DFT results

1. PtPd2Ni6 (space group C2/m), keeping the PtPd2Cu6 lattice: r2SCAN density of electronic states g(E) within roughly 0.2 eV on either side of the Fermi level 1.124 states/eV per atom, DOS spin polarization near EF -75.89 %, max. atomic spin moment ms 0.965 Bohr magnetons
2. Na3Zn (space group Fm-3m): HSE06 calculated energy gap 0.00 eV
3. CsCl-type CoSi (space group Pm-3m), no spin: WC calculated energy gap 0.00 eV
4. thulium oxide selenide (Tm2O2Se) (space group P-3m1): SevenNet-l3i5 (machine-learned potential) V/N 16.7 Å^3/atom
5. Mg6Pt8ZnCd (space group Cmmm): optPBE-vdW density of electronic states g(E) within roughly 0.4 eV on either side of the Fermi level 0.227 states/eV per atom
6. Y4AuZn (space group P4/mmm), +2.4% biaxial strain in the (001) plane: r2SCAN V/N 27.5 Å^3/atom
7. Pb2Si5C4Ge3 (space group R3m), at 1 GPa: PBEsol V/N 16.4 Å^3/atom
8. Zr5NbC5 (space group C2/m), -0.75% uniaxial strain along [001]: r2SCAN V/N 13.8 Å^3/atom
9. SrCaMg4Al4N8 (space group P1), +0.75% biaxial strain in the (001) plane: HSE06 calculated energy gap 3.51 eV
10. Ge4SeTe3 (space group Pm), external pressure of 4 GPa: HSE06 lattice parameter a 4.142 angstrom, lattice parameter b 8.082 angstrom, lattice constant c 5.806 angstrom, mass per unit volume 6.431 g cm⁻³, average nearest-neighbor distance 2.693 angstrom, shortest Ge–neighbor distance in the first coordination shell 2.590 angstrom
11. Ga8Si3GeO4 (space group C2), (100) in-plane biaxial strain of +3%, no out-of-plane cell relaxation: r2SCAN calculated energy gap 0.00 eV
12. Ag2HgSiS4 (space group Pmn21), (001) biaxial strain, ε = -4.5%: HSE06 photon energy at which the absorption coefficient reaches 10 μm⁻¹ 3.207 eV, reflectivity at 589 nm 20.09 %, n at 589 nm 2.624, imaginary part of the refractive index at 589 nm 0.038, n at 193 nm 2.407, imaginary part of the refractive index at 193 nm 1.311
13. GdInS2 (space group R-3m): PBEsol incompressibility 46 GPa
14. HfTi2Pd4Sb4 (space group Ama2): r2SCAN ΔHf -0.70 eV/atom
15. BaBi2Al2O7 (space group R32): ωB97X calculated min. direct gap 9.425 eV
16. LuAlB2O6 (space group R-3): r2SCAN+D4 electron band mass 1.37 m_0
17. Zn6S2Se3Te (space group Pm): HSE06@PBE calculated min. direct gap 1.844 eV
18. TaNb2Ru8Co (space group Cm), (001) biaxial strain, ε = -1%: PBEsol density of electronic states g(E) within roughly 0.4 eV on either side of the Fermi level 1.103 states/eV per atom, E(ε) − E(0) 5.627 meV atom⁻¹, average in-plane stress (tensile positive) -6.348 GPa
19. BaPbGa4O8 (space group Pm): SevenNet-l3i5 (machine-learned potential) modulus of rigidity (Hill average) 29.42 GPa, VRH-averaged elastic modulus E 76.42 GPa, Hill-averaged Poisson ratio 0.299, speed of sound (longitudinal, polycrystalline) 4.326 km s⁻¹, S-wave velocity of the polycrystalline material 2.318 km s⁻¹, Debye temperature from elastic wave velocities 304.1 K
20. Sc2Ti3N4 (space group P-3m1), (0001) in-plane biaxial strain of +2%, no out-of-plane cell relaxation: optPBE-vdW density of electronic states g(E) within roughly 0.2 eV on either side of the Fermi level 0.497 states/eV per atom, E(ε) − E(0) 13.10 meV atom⁻¹, average in-plane stress (tensile positive) 9.174 GPa
21. MnTeS2 (space group R-3m), -1% biaxial strain in the (0001) plane: r2SCAN (remark: doubtful) V/N 21.7 Å^3/atom
22. Hf2Ni2GaBi (space group P-4m2): PBEsol V/N 17.9 Å^3/atom
23. Rh4CoAl5 (space group P4/mmm): r2SCAN S-wave velocity of the polycrystalline material 3.914 km s⁻¹, Debye temperature from elastic wave velocities 552.6 K
24. Cu6V2S4TeSe3 (space group Cm), +0.5% biaxial strain in the (001) plane: SevenNet-0+D3(BJ) (machine-learned potential) E(ε) − E(0) 0.195 meV atom⁻¹, average in-plane stress (tensile positive) 0.303 GPa